Computed values

PBE run on Ge2LaNi2 in I4/mmm, No. 139, uniaxial strain ∥ [001]: -0.5% finished: average DOS within approximately ±0.2 eV of the Fermi level = 0.777 states/eV per atom
PBE run on vanadium disulfide in P-3m1, No. 164 finished: average DOS within approximately ±0.2 eV of the Fermi level = 0.688 states/eV per atom, average band velocity magnitude at EF = 3.383 10⁵ m/s
LDA run on In4PO4Cl in C2/m finished: average DOS within approximately ±0.2 eV of the Fermi level = 0.298 states/eV per atom
PBE run on LaPd2Si in R-3m, No. 166 finished: average DOS within approximately ±0.2 eV of the Fermi level = 0.518 states/eV per atom, average band velocity magnitude at EF = 5.719 10⁵ m/s
PBE run on hcp ruthenium in P6_3/mmc, No. 194 finished: average DOS within approximately ±0.2 eV of the Fermi level = 0.811 states/eV per atom, average band velocity magnitude at EF = 6.702 10⁵ m/s
WC run on MoReSe4, 2D form finished: average DOS within approximately ±0.2 eV of the Fermi level = 0.478 states/eV per atom
rev-vdW-DF2 run on F3N3Tc2 in C2, No. 5 (remark: doubtful) finished: average DOS within approximately ±0.2 eV of the Fermi level = 0.140 states/eV per atom
RPBE run on CGeSi4 in P3m1, No. 156 (remark: doubtful) finished: average DOS within approximately ±0.2 eV of the Fermi level = 0.090 states/eV per atom
optB86b-vdW run on FeMgO2 in R-3m, No. 166 finished: average DOS within approximately ±0.2 eV of the Fermi level = 0.452 states/eV per atom, average band velocity magnitude at EF = 1.913 10⁵ m/s, spin polarisation in the vicinity of the Fermi level = -100 %, largest on-site spin moment = 3.549 Bohr magnetons
rev-vdW-DF2 run on H2O2Pt in P-3m1, No. 164 finished: average DOS within approximately ±0.2 eV of the Fermi level = 0.365 states/eV per atom
TPSS run on ordered W0.5Mo0.5PAs in Cm, No. 8, under uniaxial strain of +2% in the [001] direction, other dimensions fixed finished: average DOS within approximately ±0.2 eV of the Fermi level = 0.189 states/eV per atom
PBEsol run on Co2Rh in P-3m1, No. 164 finished: average DOS within approximately ±0.2 eV of the Fermi level = 1.291 states/eV per atom, average band velocity magnitude at EF = 3.062 10⁵ m/s, spin polarisation in the vicinity of the Fermi level = -38.05 %, largest on-site spin moment = 1.814 Bohr magnetons